DFT results

1. C11H13ClN2O in P-1, no. 2, +1.5% uniaxial deformation along [100], cell otherwise fixed: rVV10 (remark: doubtful: the cell isn't fully relaxed) electron effective mass 5.00 m_e